## orthorhombic V2Te2O9 (Fdd2, No. 43), conduction-band electrons
HSE06+SOC results
remark: The electrons are so heavy that they may hop rather than move in bands, which the calculation assumes
absolute Seebeck coefficient S(T = 600 K) at doping level N = 1e+18 cm⁻³: -785 μV/K
absolute Seebeck coefficient S(T = 600 K) at doping level N = 1e+19 cm⁻³: -587 μV/K
absolute Seebeck coefficient S(T = 600 K) at doping level N = 1e+20 cm⁻³: -388 μV/K
absolute Seebeck coefficient S(T = 600 K) at doping level N = 1e+21 cm⁻³: -191 μV/K

## monoclinic LaBO3
DFT-r2SCAN results
hull distance: 16 meV per atom
cohesive energy of the solid: 7.06 eV/atom
density ρ: 5.11 g/cm^3
expt.: density 5.12 g/cm³ (high-temperature monoclinic, X-ray density)